[r²SCAN] Ta4IrIn3Bi7TlO28 (space group P1), (010) face (remark: may be polar): surface energy σ = 0.83 J m⁻²
[r2SCAN+U] MnCaGeO5 (space group C2/c), (100) face: ionization potential (IP) = 6.78 eV
[r2SCAN+rVV10] CS14 (space group R-3m), (13-41) face: surface energy σ = 0.16 J m⁻²
[r2SCAN+rVV10] In2SbTe (space group P4/mmm), Vac_Te^{0} defect, Te-rich conditions: formation enthalpy = 1.83 eV
[r²SCAN] GeSi6C7 (space group P63): volume per atom = 10.6 Å^3/atom
[r2SCAN+rVV10] Cs3Hf12N16 (space group P-6): density = 10.09 g cm⁻³, ΔE vs. competing phases = 61 meV per atom, E_coh per atom = 6.84 eV atom⁻¹, N(E_F) = 0.08 per eV per atom
[r²SCAN] OsPdSbTe3 (space group P21), (100) face: surface energy σ = 0.66 J m⁻²
[r²SCAN] Ga2Sc4YSrSi2S2 (space group Pmmn): enthalpy of formation = -1.29 eV atom⁻¹
[r²SCAN] BiLu4Sb3 (space group Pm-3m): enthalpy of formation = -1.13 eV atom⁻¹
[r2SCAN+rVV10] Zn2GeTe4 (space group P-3m1): volume per atom = 29.1 Å^3/atom
[r²SCAN] RuSrO4 (space group P-6): enthalpy of formation = -1.76 eV atom⁻¹
[HSE06] ZrTe2O6 (space group P41212): theoretical electronic band gap = 4.54 eV